crystal & symmetry & case & theory & remark & result \\
\hline
Co7 Ta1 & Fm3̄m & - & r2SCAN & - & density of states within about 0.4 eV of the Fermi level 0.753 states/eV per atom; spin polarisation near the Fermi level -70.08 %; largest spin moment on one atom 2.087 μB \\
Ag3 In7 Sn2 & P3m1 & neutral H in an interstitial position (Hᵢ), 36 atoms per supercell, pure elements as reference & N12 & doubtful: it includes the strain energy of another functional's geometry & formation energy 1.06 eV \\